Computed values

Crystal  Case  Functional  Remark  Result
unsupported 5-cation-layer HfO2 (-111) slab cleaved from the monoclinic P21/c phase  surface loading of 4 HF for every 44 Å² of each face  one-shot HSE06 on r2SCAN+rVV10 orbitals and geometries  not checked against measurements  specific surface energy (mean of both faces, relative to the crystal and free HF at 0 K) -0.92 J/m2; E_rel w.r.t. monoclinic P21/c bulk and HF(g) at 0 K -250.7 meV per cation; adsorption energy per HF relative to the bare film (negative if favorable) -1.395 eV
freestanding ZrO2 thin film with (111) surfaces and 5 cation layers derived from the cubic P-43m structure  in-plane lattice relaxed, with areas as cut, bare, held to its symmetry  r2SCAN+rVV10  not checked against measurements; keeps its phase only while its symmetry is held  specific surface energy (mean of both faces) 1.25 J/m2; energy with respect to the bulk monoclinic (P21/c) phase 441.9 meV per cation; absolute vacuum-level difference between the two surfaces 0.10 eV
unsupported 6-cation-layer Hf0.5Zr0.5O2 (001) slab cleaved from the monoclinic P21/c phase  hafnium and zirconium occupying alternate planes, 1 HCl added to each face of the 27 Å² cell  LDA on r2SCAN+rVV10 geometries  not checked against measurements  specific surface energy (mean of both faces, relative to the crystal and free HCl at 0 K) 0.49 J/m2; E_rel w.r.t. monoclinic P21/c bulk and HCl(g) at 0 K 135.6 meV per cation; parent bulk phase energy with the monoclinic (P21/c) bulk set to zero 0.3 meV per cation; adsorption energy per HCl relative to the bare film (negative if favorable) -2.353 eV